First-principles data

We ran MS2 on cubic Pt₆CuSn (#225) and found that its V/N is 15.1 Å3/atom.
When MgNi2Sn2 (Cmcm) is calculated with r²SCAN, the V/N is 19.3 Å3/atom.
When monoclinic Ba₃Ag₂S₄ (#15) is calculated with r²SCAN, the V/N is 28.1 Å3/atom.
We ran r²SCAN on monoclinic Cs₃BAs₂ (#15) and found that its V/N is 39.7 Å3/atom.
We ran GGA-PBEsol on Ti4OsBi2 (I4/mcm) and found that its V/N is 19.7 Å3/atom.
We ran r²SCAN on monoclinic Sr₂PdAl₃ (#8) and found that its V/N is 25.2 Å3/atom.
We ran r²SCAN+rVV10 on orthorhombic LaSnBi (#63) and found that its V/N is 31.1 Å3/atom.
We ran r²SCANh on half-Heusler ZrIrAs (#216) and found that its V/N is 19.0 Å3/atom.